First-principles data

Q: What does PET-OMat-S (machine-learned potential) give for NiRhAsBi in #156?
A: The average volume per atom is 18.1 Å3/atom.